Q: What does r²SCAN ΔSCF on r²SCAN+rVV10 geometries give for an F atom (bonded to 3 Cu of the surface) of reacted ClF (split into F (on Cu) and Cl (on Cu)) on bare Cu(111) (coverage 1.14 per nm²) (remark: its lab check passed, but had no case like this; other products may be lower)?
A: The core-level F 1s binding energy (from the Fermi level, calibrated to one measured line) is 683.09 eV.

Q: What does r²SCAN+rVV10 give for Sn-doped polar orthorhombic (Pca2_1) ZrO2 with Sn on 3.12% of the cation sites and uncompensated vacancies on 1.56% of the O sites (fully relaxed, one Zr31SnO63 special quasirandom structure (SQS), single-domain, x_1 along the long axis and x_3 along P, with P referenced to fluorite) (remark: not checked against measurements)?
A: The piezoelectric constant d33 is -2.1 pm/V, the piezoelectric constant d31 is -2.8 pm/V, the piezoelectric constant d32 is -3.9 pm/V, the piezoelectric constant d15 is -3.4 pm/V, the piezoelectric constant d24 is 8.8 pm/V and the piezoelectric constant d33,f of a clamped film (along c) is -4.16 pm/V.

Task: estimate the rev-vdW-DF2 result for Co/Si-terminated CoSi(100) with one Co atom 3.0 Å below the surface replaced by Ru (remark: this method missed its lab check on pure metals).
Answer: segregation energy (from the like site 4.3 Å deep, negative if this site is favored) -0.10 eV

Q: What does rev-vdW-DF2 give for the reaction Ir(EtCp)(cod)* → Ir(EtCp)* + cod* on Al/Ir-terminated IrAl(110) (cod: 1,5-cyclooctadiene) (remark: this method puts whole depositions too far uphill)?
A: The reaction energy (each species adsorbed separately) is -1.77 eV.

Q: What does PBEsol ΔSCF on HSE06 geometries give for the mean line of the regular Si atoms inside the amorphous SiO2 in a stack of relaxed-Si0.75Ge0.25(001)/SiO2 heterostructure (remark: one small model of the interface; the alloy is an ordered stand-in; the frozen core made Si's shifts 12% too large in test molecules; includes this model's interface dipole)?
A: The core-level Si 2p binding-energy shift (relative to the mean line inside the Si0.75Ge0.25) is 3.95 eV.

Q: What does r²SCAN+rVV10 give for wurtzite Zn0.67Mg0.33O with Sc on 4.17% of the cation sites and compensating vacancies on 2.08% of the cation sites (stress-free, one quasi-random Zn29Mg16Sc2O48 cell)?
A: The effective coordination number of Zn is 4.0, the mean bond length of Zn is 1.970 Å, the effective coordination number of Mg is 4.0, the mean bond length of Mg is 1.966 Å, the effective coordination number of Sc is 4.1 and the mean bond length of Sc is 2.013 Å.

Task: estimate the PBEsol ΔSCF on r²SCAN+rVV10 geometries result for a surface Hf atom (bonded to 5 F and 2 O, and to N of the adsorbate; 1.0 Å below the adsorbate-free surface's top heavy atom) beside intact adsorbed Hf(NMe2)4 on fluorinated monoclinic HfO2(-111), with 18.3 F per nm² (coverage 0.76 per nm²) (remark: its lab check passed, but had no case like this; the surface is metastable, as it has a lower form; its calibration, in a metal, may not carry over; a bond of the surface opens; less sure, as electrons probably drifted into a level that the hole pulls down; less sure for a transition metal in a compound).
Answer: core-level Hf 4f7/2 binding energy (from the vacuum level of the adsorbate-free surface, calibrated to one measured line) 24.66 eV

Task: estimate the PBE0-D3(BJ) result for the gas-phase reaction ZrH4 + H2S → ZrH3(SH) + H2.
Answer: magnitude of the transition state's imaginary frequency 296 cm-1, S-H distance in the transition state (breaking bond) 1.406 Å, Zr-H distance in the transition state (breaking bond) 1.892 Å, H-H distance in the transition state (forming bond) 1.593 Å and Zr-S distance in the transition state (forming bond) 2.740 Å

Q: What does HSE06 on r²SCAN geometries give for an O atom (bonded to 4 Zn; 3.61 Å from the defect) at interstitial H (charge +1; as a hydroxyl; nearest metals Zn at 2.5 Å, Zn at 2.5 Å, Zn at 2.6 Å, Zn at 2.6 Å and Zn at 2.6 Å) in amorphous In-Zn oxide (In:Zn = 1:3) (remark: such values missed their lab check; a learned potential made the glass; includes a lasting rearrangement of the glass)?
A: The quadrupole coupling C_Q of ¹⁷O is -2.14 MHz.

Task: estimate the scalar-relativistic r²SCAN result for a two-atom system of uncharged Mg and Se in free space (screened-to-unscreened ratio of the internuclear potential, for the lowest state found) (remark: not checked against measurements).
Answer: screening function (0.5 Å apart) 0.0707, screening function (0.6 Å apart) 0.0496, screening function (0.7 Å apart) 0.0337, screening function (0.8 Å apart) 0.0229, screening function (0.9 Å apart) 0.0160 and screening function (1 Å apart) 0.0115

Q: What does RPBE on rescaled rev-vdW-DF2 geometries give for one Ge atom replacing one Al atom 5.4 Å under the Al-terminated (110) face of Al3Ti (remark: the same calculation in rev-vdW-DF2 missed its lab check on pure metals)?
A: The substitution energy (Ge taken from solid Ge, Al returned to solid Al) is 0.01 eV.

Q: What does r2SCAN give for Ge on Al's site next to a vacancy of N in wurtzite AlN (P63mc) (charge 0, atom: Al with 3 N at 1.89 to 1.91 Å, 1.8 Å from the defect) (remark: the vacancy's electrons may be shared out unevenly)?
A: The Bader charge of Al (ground state) is 1.85 e and the change in the Bader charge of Al (from the perfect crystal) is -0.56 e.

Task: estimate the r²SCAN+rVV10 result for polar orthorhombic (Pca21) Hf0.5Zr0.5O2 with Ge on 6.25% of the cation sites (clamped to the polar phase's (111) plane at +2% biaxial strain, in its own lowest orientation, one quasi-random Hf15Zr15Ge2O64 cell) (remark: not checked against measurements).
Answer: calculated band gap (counting any defect levels) 4.4 eV

Q: What does r²SCAN on HSE06 geometries give for a vacancy of O in alpha-Al2O3 (R-3c) (charge +1, spin 1/2, about C2 symmetry, nucleus: O with 4 Al at 1.83 to 2.02 Å, 3.48 Å from the atom with the most spin, mean of 2 alike)?
A: The quadrupole coupling eQVzz/h of ¹⁷O is 2.16 MHz and the net spin on the atom (in its Voronoi cell) is 0.024 electrons.

Task: estimate the PBEsol (partly with r²SCAN force constants) + T-matrix and Boltzmann transport result for the Na(Al) defect in zinc-blende AlP (defect charge -2, concentration 1e20 cm⁻³, carrier-phonon scattering not included) (remark: the same calculation in r2SCAN missed its lab check on dopants that give free carriers; the defect's scattering is probably a little low).
Answer: lattice thermal conductivity at 200 K 53.8 W/(m K), lattice thermal conductivity at 400 K 29.8 W/(m K) and lattice thermal conductivity at 600 K 21.1 W/(m K)

Task: estimate the optB88-vdW//rev-vdW-DF2 result for the H-transfer step from adsorbed CH2C(CH2)CH2O to the Ru(10-15) surface, CH2C(CH2)CH2O* → CH2C(CH)CH2O* + H* (remark: the same calculation in rev-vdW-DF2 missed its lab check).
Answer: activation barrier from the adsorbed reactant 0.78 eV

Q: What does RPBE on r²SCAN geometries give for vacancy-mediated migration of molybdenum in Ti (P6_3/mmc, hexagonal) (occupying the Ti lattice site, associated with a missing Ti atom) (remark: not checked against measurements; a lower path may be missing)?
A: The migration barrier (in all three dimensions) is 0.39 eV and the top of the highest hop in which the guest moves (above the lowest guest-vacancy pair) is 0.39 eV.

Task: estimate the harmonic transition-state theory on optB88-vdW//rev-vdW-DF2 result for the reaction NiCp2* → Ni(cyclo[CCHCHCHCH])(Cp)* + H* on Ni-terminated δ-Ni2Si(100) (axes b < a < c) (remark: the same calculation in rev-vdW-DF2 missed its lab check on barriers).
Answer: log10 of the forward rate constant in s⁻¹ (200 °C) 3.5, log10 of the forward rate constant in s⁻¹ (300 °C) 5.2, log10 of the forward rate constant in s⁻¹ (400 °C) 6.4, log10 of the backward rate constant in s⁻¹ (300 °C, per site at unit coverages) -13.8 and log10 of the reaction probability per collision from the gas (300 °C) 0.0

Task: estimate the ωB97M-V//ωB97X-D3(BJ) result for TaCl5 + N2H4 → Ta(NH2NH)Cl4 + HCl (gas-phase protonolysis) (remark: this method missed its lab check on transition metals' reaction enthalpies).
Answer: reaction enthalpy at 298 K -27.7 kJ/mol, Gibbs energy of reaction at 100 °C and 1 bar -19.6 kJ/mol, Gibbs energy of reaction at 200 °C and 1 bar -17.8 kJ/mol, Gibbs energy of reaction at 300 °C and 1 bar -16.3 kJ/mol and Gibbs energy of reaction at 400 °C and 1 bar -14.9 kJ/mol

Task: estimate the r²SCAN+rVV10 result for calcium and hafnium co-doped AlN, rocksalt phase, at 16.7% and 16.7% of the cation sites, respectively (cell and ions relaxed to zero stress, single Al32Ca8Hf8N48 SQS cell).
Answer: mean Bader charge of Al 2.51 e, mean Bader charge of Hf 2.39 e, mean Bader charge of Ca 1.40 e and mean Bader charge of N -2.30 e

Q: What does TASK on r²SCAN+rVV10 geometries give for 2H-MoSe2 (P63/mmc) substitutionally doped with tantalum to 6.7×10²⁰ cm⁻³ (4.17% of the molybdenum sites) (bulk layered material, ordered neutral dopants, lattice constants fixed at pristine r2SCAN+rVV10 values, SOC neglected) (remark: not checked against measurements)?
A: The Fermi level below the valence band edge (undoped host with as many holes in rigid bands) is 0.305 eV and the density of states at the Fermi level (undoped host with as many holes in rigid bands) is 3.7e+21 per eV per cm³.

Q: What does r2SCAN give for an O atom (bonded to 1 In, 1 Ga and 1 Zn; 1.50 Å from the defect) at an O vacancy holding two H (charge +2; as one H on metal and a hydroxyl; the missing O was bonded to 2 In and 2 Ga; nearest metals Ga at 1.8 Å, Ga at 2.2 Å, In at 2.4 Å, In at 2.5 Å and Zn at 3.5 Å) in amorphous mixed oxide of indium, gallium and zinc in the atomic proportions 4:2:3 (remark: not checked against measurements; a learned potential made the glass; without the cell's charged background, about 0.2 eV higher per unit of positive charge; with the core hole its sign may differ)?
A: The initial-state O 1s binding-energy shift (relative to its element's mean in the defect-free film) is 0.53 eV and the initial-state O 1s binding-energy shift (relative to the same atom without the defect) is 0.76 eV.

Q: What does HSE06 give for the (312) twin boundary in rutile SnO2 (remark: from thin grains and few k-points, so it can be tenths of an eV off; the two grains' band edges are offset, which narrows the gap; a lower structure may exist; may depend on the cell's size)?
A: The calculated band gap is 1.89 eV, the highest occupied level relative to the bulk valence band maximum is 0.54 eV and the lowest empty level relative to the bulk conduction band minimum is -0.28 eV.

Task: estimate the transition-state theory on rev-vdW-DF2//r²SCAN+rVV10 (no better than guessing on published processes) result for the initial uptake of tetrakis(dimethylamido)molybdenum with no inhibitor on Mo native oxide (a-MoO3 model, OH density 4.1 nm⁻²) versus a-SiO2 (OH density 4.1 nm⁻²) (P_prec = 10 Pa) (remark: this method missed its lab check on sticking probabilities; first steps on ideal surfaces, not a film's selectivity; one patch of a glass that a learned potential made; the slab has a lower form; this approach missed its lab check on selectivity; uptake on SiO2 may be too high; uptake on oxidised Mo may be too high).
Answer: log10 of the uptake rate on oxidised Mo over that on SiO2 (150 °C) 0.0, log10 of the uptake rate on oxidised Mo over that on SiO2 (250 °C) 0.0 and log10 of the uptake rate on oxidised Mo over that on SiO2 (350 °C) 0.0